AFQMC on cohesion (against r2SCAN) predicts that α-TeO2 (#92) has a cohesive energy correction ΔE_coh from AFQMC of -0.05 eV/atom.

AFQMC on cohesion (against r2SCAN) predicts that MgB4 (#62) has a cohesive energy correction ΔE_coh from AFQMC of -0.22 eV/atom.

AFQMC on cohesion (against r2SCAN) predicts that CaNa2O2 (#164) has a cohesive energy correction ΔE_coh from AFQMC of -0.08 eV/atom.

AFQMC on cohesion (against r2SCAN) gives monoclinic In2Ge2O7 a cohesive energy correction ΔE_coh from AFQMC of 0.04 eV/atom.

AFQMC on cohesion (against r2SCAN) gives SrLi2SiTe4 (#121) a cohesive energy correction ΔE_coh from AFQMC of 0.07 eV/atom.

AFQMC on cohesion (against r2SCAN) predicts that scheelite WSrO4 (#88) has a cohesive energy correction ΔE_coh from AFQMC of 0.00 eV/atom.

AFQMC on cohesion (against r2SCAN) predicts that SrCaO4 (#5) has a cohesive energy correction ΔE_coh from AFQMC of -0.13 eV/atom.

AFQMC on cohesion (against r2SCAN) gives Mg2PbF6 (#123) a cohesive energy correction ΔE_coh from AFQMC of -0.02 eV/atom.

AFQMC on cohesion (against r2SCAN) predicts that Mg2Rb2S3 (#12) has a cohesive energy correction ΔE_coh from AFQMC of 0.02 eV/atom.

AFQMC on cohesion (against r2SCAN+rVV10) predicts that 1T-GeS2 has a cohesive energy correction ΔE_coh from AFQMC of -0.07 eV/atom.

AFQMC on cohesion (against r2SCAN) predicts that zinc-blende BP (#216) has a cohesive energy correction ΔE_coh from AFQMC of -0.01 eV/atom.

AFQMC on cohesion (against r2SCAN) predicts that MgHgTe2 (R3m) has a cohesive energy correction ΔE_coh from AFQMC of 0.07 eV/atom.

AFQMC on cohesion (against r2SCAN) gives PbSb2O6-type SrSb2O6 a cohesive energy correction ΔE_coh from AFQMC of -0.04 eV/atom.

AFQMC on cohesion (against r2SCAN) gives MgAlON (Pca21) a cohesive energy correction ΔE_coh from AFQMC of -0.01 eV/atom.

AFQMC on cohesion (against r2SCAN+rVV10) predicts that trigonal Te (P3121) has a cohesive energy correction ΔE_coh from AFQMC of -0.15 eV/atom.

AFQMC on cohesion (against r2SCAN) gives PbSnO4 (I-4) a cohesive energy correction ΔE_coh from AFQMC of 0.15 eV/atom.